Computed values

We ran PBEsol on P at the Σ5 (210)[001] symmetric tilt grain boundary in fcc Rh (one solute atom per 0.81 nm²) (remark: the same calculation in r2SCAN missed its lab check) and found that its ΔE$_{seg}$ for the most stable segregation site, bulk Rh substitutional reference (negative = attractive) is -1.90 eV.